DFT results

MgCd4Te5 [I-4m2] | PBEsol | theoretical largest gap near E_F: 0.935 eV | theoretical energy of the lowest unoccupied state relative to the highest occupied state: 0.935 eV